Formula  Symmetry  Functional  Shear modulus of elasticity [GPa]  Elastic modulus (E) [GPa]  Poisson's ratio  Mass density [g/cm3]  Bulk modulus under hydrostatic loading [GPa]  A^U
CaSc5S6  C2/m  r2SCAN  58.4  146  0.25  3.45  97.6  1.1
BaIr2Zn2B  P4/mmm  r2SCAN  76.6  185  0.21  10.4  92.2  0.83
Zr3NiRh2Al3  P-62m  r2SCAN  62.0  164  0.32  6.84  156  1.2
Y2Zn3Al  Cm  r2SCAN  51.3  125  0.22  5.54  73.6  0.24
KNaGdTaO5  P4/nmm  r2SCAN  42.6  110  0.29  6.05  84.7  0.78
Ba2Pt2Au  Immm  r2SCAN  23.5  63.3  0.35  10.9  69.0  0.67
erbium nickelate  P21/c  r2SCAN+U  92.0  239  0.30  8.77  200  0.19
YbZnPb  P63mc  r2SCAN  33.7  83.0  0.23  10.3  50.6  0.39
manganese(IV) sulfate  R3  r2SCAN+U  32.6  81.3  0.25  3.03  53.2  0.38
Sc3PtGa2Al3  P-62m  r2SCAN  82.2  197  0.20  5.76  110  0.15
AsSeI  P21/c  r2SCAN+rVV10  9.1  22.7  0.25  5.18  14.0  1.5
Sr2LaWO6  C2/m  r2SCAN+U  42.6  115  0.35  6.54  130  2.3